Computed values

tetragonal In$_{3}$AgCu$_{2}$Mg$_{8}$ (P4/mmm) (pair: In Mg) was studied in a learned potential, where its energy cost of the most favorable two-atom site exchange from a machine learning interatomic potential, in cells relaxed by that potential and not by DFT equals -0.03 eV and its energy above the parent crystal of the most favorable other chemical ordering, from a machine-learning interatomic potential in cells optimized by it and not by DFT (smallest cells, or any if clearly below the parent) equals 0.0 meV per atom.

A (10$\bar{1}$3) slab of hexagonal VTi$_{2}$C$_{3}$ (P6$_{3}$/mmc) was studied in PBEsol, where its specific surface energy equals 2.78 J m⁻².

Within PBEsol, NbMo2 (I4/mmm) is found to have a phonon-limited resistivity along the most conductive direction at 300 K of 4.44 μΩ cm, a maximum-to-minimum directional resistivity ratio of 1.22, a resistivity due to phonon scattering at 77 K, calculated with Ziman's formula of 0.49 μΩ cm, a temperature coefficient of the phonon-limited resistivity at 300 K of 0.384 % per K, a Drude relaxation time at 300 K of 18.5 fs and a plasma frequency (PBEsol) of 7.49 eV.

Within r2SCAN, a (100) slab of orthorhombic Y$_{2}$O$_{5}$C (Cmcm) is found to have a specific surface energy of 0.77 J m⁻².